At the r2SCAN-D4/SMD//B3LYP-D4 level, the conversion of H2O + Si(OH)3(NHSi(OH)3) to Si(OH)3(NH2) + Si(OH)4 in water (1 M undissociated species in pure water, implicit solvent only) (remark: checked against only a few measurements) shows a G(products) − G(reactants) at 25 °C of -42.6 kJ mol⁻¹. According to ωB97M-V/C-PCM//B3LYP-D4, the process Cl2 + SiH2(SiH3)2 → SiH3Cl + SiH2Cl(SiH3) in the aqueous phase (1 M undissociated species in pure water, implicit solvent only) (remark: checked against only a few measurements) has a G(products) − G(reactants) at 25 °C of -352.6 kJ mol⁻¹. According to PBE0-D3(BJ)/SMD//B3LYP-D4, the aqueous reaction H2O + Ge(OH)2(OGeH3)2 → GeH3(OH) + Ge(OH)3(OGeH3) (undissociated molecules at 1 mol/L in pure water, no explicit solvent) (remark: checked against only a few measurements) has a G(products) − G(reactants) at 25 °C of -5.3 kJ mol⁻¹. At the DLPNO-CCSD(T)/CBS//B3LYP-D4 plus ωB97M-V/SMD solvation level, the aqueous reaction Si(NH2)3(N(CH3)(SiH3)) + H3PO4 → SiH3(NHCH3) + Si(NH2)3(OP(O)(OH)2) (1 M undissociated species in pure water, implicit solvent only) (remark: checked against only a few measurements) shows a G(products) − G(reactants) at 25 °C of -82.3 kJ mol⁻¹. At the r2SCAN-D4/SMD//B3LYP-D4 level, the reaction H3PO4 + SiF(OH)3 → HF + Si(OH)3(OP(O)(OH)2) in water (1 M undissociated species in pure water, implicit solvent only) (remark: checked against only a few measurements; the continuum hydrates HF too weakly) shows a G(products) − G(reactants) at 25 °C of 44.6 kJ mol⁻¹. According to DLPNO-CCSD(T)/CBS//B3LYP-D4 plus ωB97M-V/SMD solvation, the aqueous reaction HF + [SiF3(OB(OH)3)]⁻ → SiF4 + [B(OH)4]⁻ (1 M undissociated species in pure water, implicit solvent only) (remark: ωB97M-V favors borates' fluorination far too much, to judge by measurements; the continuum hydrates HF too weakly; continuum solvation is poor at so high a charge) has a G(products) − G(reactants) at 25 °C of 13.0 kJ mol⁻¹. According to DLPNO-CCSD(T)/CBS//B3LYP-D4 plus ωB97M-V/SMD solvation, the process H2O2 + GeCl(OH)2(OGeH3) → GeCl(OH)2(OOH) + GeH3(OH) in the aqueous phase (1 M undissociated species in pure water, implicit solvent only) (remark: checked against only a few measurements) has a G(products) − G(reactants) at 25 °C of 22.9 kJ mol⁻¹. According to DLPNO-CCSD(T)/CBS//B3LYP-D4 plus ωB97M-V/SMD solvation, the aqueous reaction Si(OH)2(OSiH3)(CH(CH3)2) + H2O → Si(OH)3(CH(CH3)2) + SiH3(OH) (1 M undissociated species in pure water, implicit solvent only) (remark: checked against only a few measurements) has a G(products) − G(reactants) at 25 °C of 8.5 kJ mol⁻¹. At the PBE0-D3(BJ)/SMD//B3LYP-D4 level, the conversion of H2O2 + Ti(OH)3(OTi(OH)3) to Ti(OH)3(OOH) + Ti(OH)4 in water (1 M undissociated species in pure water, implicit solvent only) (remark: checked against only a few measurements) shows a G(products) − G(reactants) at 25 °C of 14.6 kJ mol⁻¹. According to DLPNO-CCSD(T)/CBS//B3LYP-D4 plus ωB97M-V/SMD solvation, the process Cl2 + SiF2(SiH3)2 → SiF2Cl(SiH3) + SiH3Cl in the aqueous phase (1 M undissociated species in pure water, implicit solvent only) (remark: checked against only a few measurements) has a G(products) − G(reactants) at 25 °C of -385.8 kJ mol⁻¹. At the DLPNO-CCSD(T)/CBS//B3LYP-D4 plus ωB97M-V/SMD solvation level, the aqueous substitution reaction between H3PO4 and Sn(OH)3(OSn(OH)3) yielding Sn(OH)3(OP(O)(OH)2) and Sn(OH)4 (1 M undissociated species in pure water, implicit solvent only) (remark: checked against only a few measurements) shows a G(products) − G(reactants) at 25 °C of -12.1 kJ mol⁻¹. According to LC-ωPBE-D3(BJ)/SMD//B3LYP-D4, the process S(O)2(OH)(OOH) + SiH(SiH3)3 → H2SO4 + SiH(SiH3)2(OSiH3) in the aqueous phase (1 M undissociated species in pure water, implicit solvent only) (remark: checked against only a few measurements) has a G(products) − G(reactants) at 25 °C of -492.9 kJ mol⁻¹. At the DLPNO-CCSD(T)/CBS//B3LYP-D4 plus ωB97M-V/SMD solvation level, the process H2O + SiH2(OH)(SbH2) → SiH2(OH)2 + SbH3 in the aqueous phase (1 M undissociated species in pure water, implicit solvent only) (remark: checked against only a few measurements) shows a G(products) − G(reactants) at 25 °C of -81.2 kJ mol⁻¹. According to r2SCAN-D4/SMD//B3LYP-D4, the aqueous reaction H2O + SiHF(OH)2 → SiF(OH)3 + H2 (undissociated molecules at 1 mol/L in pure water, no explicit solvent) (remark: checked against only a few measurements) has a G(products) − G(reactants) at 25 °C of -94.3 kJ mol⁻¹. According to ωB97M-V/SMD//B3LYP-D4, the aqueous reaction H2O2 + SiF(OH)(SiH3)2 → H2O + SiF(OH)(SiH3)(OSiH3) (undissociated molecules at 1 mol/L in pure water, no explicit solvent) (remark: checked against only a few measurements) has a G(products) − G(reactants) at 25 °C of -547.4 kJ mol⁻¹ and a reaction electronic energy of -563.2 kJ mol⁻¹. According to ωB97M-V/SMD//B3LYP-D4, H3PO4 + Si(OH)(OSiH3)3 → Si(OH)(OSiH3)2(OP(O)(OH)2) + SiH3(OH) in water (1 M undissociated species in pure water, implicit solvent only) (remark: checked against only a few measurements) has a G(products) − G(reactants) at 25 °C of 7.9 kJ mol⁻¹ and a reaction electronic energy of -0.2 kJ mol⁻¹. According to ωB97M-V/C-PCM//B3LYP-D4, the conversion of H2O2 + Nb(O)(OH)2(ONb(O)(OH)2) to Nb(O)(OH)3 + Nb(O)(OH)2(OOH) in water (1 M undissociated species in pure water, implicit solvent only) (remark: checked against only a few measurements) has a G(products) − G(reactants) at 25 °C of 17.7 kJ mol⁻¹. According to LC-ωPBE-D3(BJ)/SMD//B3LYP-D4, the aqueous reaction H3PO4 + SiCl(OH)2(NHSiH3) → SiH3(NH2) + SiCl(OH)2(OP(O)(OH)2) (undissociated molecules at 1 mol/L in pure water, no explicit solvent) (remark: checked against only a few measurements) has a G(products) − G(reactants) at 25 °C of -19.4 kJ mol⁻¹. According to DLPNO-CCSD(T)/CBS//B3LYP-D4 plus ωB97M-V/SMD solvation, the aqueous reaction H2O + SiH(OH)2(SiH3) → Si(OH)3(SiH3) + H2 (undissociated molecules at 1 mol/L in pure water, no explicit solvent) (remark: checked against only a few measurements) has a G(products) − G(reactants) at 25 °C of -89.6 kJ mol⁻¹. At the ωB97M-V/SMD//B3LYP-D4 level, the conversion of HF + Nb(O)(OH)2(ONb(O)(OH)2) to Nb(O)F(OH)2 + Nb(O)(OH)3 in water (1 M undissociated species in pure water, implicit solvent only) (remark: checked against only a few measurements; the continuum hydrates HF too weakly) shows a G(products) − G(reactants) at 25 °C of -31.3 kJ mol⁻¹ and a reaction electronic energy of -19.3 kJ mol⁻¹. According to r2SCAN-D4/SMD//B3LYP-D4, the process HCl + GeCl(OH)2(OGeH3) → GeH3(OH) + GeCl2(OH)2 in the aqueous phase (1 M undissociated species in pure water, implicit solvent only) (remark: checked against only a few measurements) has a G(products) − G(reactants) at 25 °C of -27.3 kJ mol⁻¹. At the ωB97M-V/C-PCM//B3LYP-D4 level, the aqueous [Ga(OH)3(NH2)]⁻ → [Ga(OH)4]⁻ conversion by H2O with release of NH3 (1 M undissociated species in pure water, implicit solvent only) (remark: checked against only a few measurements) shows a G(products) − G(reactants) at 25 °C of -51.3 kJ mol⁻¹. At the PBE0-D3(BJ)/SMD//B3LYP-D4 level, the conversion of HCl + Si(OH)3(OGa(OH)2(H2O)) to Si(OH)4 + GaCl(OH)2(H2O) in water (1 M undissociated species in pure water, implicit solvent only) (remark: checked against only a few measurements) shows a G(products) − G(reactants) at 25 °C of -55.8 kJ mol⁻¹. According to ωB97M-V/SMD//B3LYP-D4, the aqueous reaction H2O2 + Ga(OH)2(OGaF(OH)(H2O))(H2O) → GaF(OH)(OOH)(H2O) + Ga(OH)3(H2O) (undissociated molecules at 1 mol/L in pure water, no explicit solvent) (remark: checked against only a few measurements) has a G(products) − G(reactants) at 25 °C of 48.0 kJ mol⁻¹ and a reaction electronic energy of 62.3 kJ mol⁻¹. At the PBE0-D3(BJ)/SMD//B3LYP-D4 level, the process HF + Si(OH)2(OSiH3)2 → H2O + SiF(OH)(OSiH3)2 in the aqueous phase (1 M undissociated species in pure water, implicit solvent only) (remark: checked against only a few measurements; the continuum hydrates HF too weakly) shows a G(products) − G(reactants) at 25 °C of -29.8 kJ mol⁻¹. At the DLPNO-CCSD(T)/CBS//B3LYP-D4 plus ωB97M-V/SMD solvation level, the aqueous reaction SiF3(OSiH3) + NH3 → SiF3(NH2) + SiH3(OH) (undissociated molecules at 1 mol/L in pure water, no explicit solvent) (remark: checked against only a few measurements) shows a G(products) − G(reactants) at 25 °C of 37.2 kJ mol⁻¹. According to ωB97M-V/SMD//B3LYP-D4, the aqueous reaction HF + H8O13Si8 (SMILES O[Si]12O[SiH]3O[SiH]4O[SiH]5O[SiH](O3)O[SiH](O[SiH](O5)O[SiH](O4)O1)O2) → H9FO13Si8 (SMILES O[SiH]1O[SiH]2O[SiH]3O[SiH](O1)O[SiH]1O[SiH](O3)O[SiH](O2)O[Si](O)(F)O1) (1 M undissociated species in pure water, implicit solvent only) (remark: checked against only a few measurements; the continuum hydrates HF too weakly) has a G(products) − G(reactants) at 25 °C of -8.3 kJ mol⁻¹ and a reaction electronic energy of -45.8 kJ mol⁻¹. According to ωB97M-V/SMD//B3LYP-D4, the aqueous reaction H2O + H16OSi10 (SMILES O[Si]12[SiH2][SiH]3[SiH2][SiH]([SiH2][SiH]([SiH2]3)[SiH2]1)[SiH2]2) → H18O2Si10 (SMILES O[Si]1(O)[SiH2][SiH]2[SiH2][SiH]([SiH3])[SiH2][SiH]([SiH2]2)[SiH2]1) (undissociated molecules at 1 mol/L in pure water, no explicit solvent) (remark: checked against only a few measurements) has a G(products) − G(reactants) at 25 °C of -58.8 kJ mol⁻¹ and a reaction electronic energy of -76.6 kJ mol⁻¹. According to PBE0-D3(BJ)/SMD//B3LYP-D4, the process H2O + GeH(GeH3)2(SiH3) → GeH4 + GeH(OH)(GeH3)(SiH3) in the aqueous phase (1 M undissociated species in pure water, implicit solvent only) (remark: checked against only a few measurements) has a G(products) − G(reactants) at 25 °C of 29.8 kJ mol⁻¹. According to DLPNO-CCSD(T)/CBS//B3LYP-D4 plus ωB97M-V/SMD solvation, the process H2O + Si(OH)3(OSiH3) → SiH3(OH) + Si(OH)4 in the aqueous phase (1 M undissociated species in pure water, implicit solvent only) (remark: checked against only a few measurements) has a G(products) − G(reactants) at 25 °C of 7.1 kJ mol⁻¹. At the ωB97M-V/C-PCM//B3LYP-D4 level, the process Si(NH2)3(NHCH3) + H2O → CH3(NH2) + Si(OH)(NH2)3 in the aqueous phase (1 M undissociated species in pure water, implicit solvent only) (remark: checked against only a few measurements) shows a G(products) − G(reactants) at 25 °C of -55.1 kJ mol⁻¹. At the r2SCAN-D4/SMD//B3LYP-D4 level, the reaction B(OH)2(NHBH2) + H3PO4 → BH2(NH2) + P(O)(OH)2(OB(OH)2) in water (1 M undissociated species in pure water, implicit solvent only) (remark: checked against only a few measurements) shows a G(products) − G(reactants) at 25 °C of -29.7 kJ mol⁻¹.